Task: estimate the HSE06@PBE result for MgHfO₃ [R3c].
Answer: theoretical band-gap energy 7.0 eV

Q: What does HSE06@PBE give for La₅YO₉ [P3m1]?
A: The theoretical band-gap energy is 5.8 eV.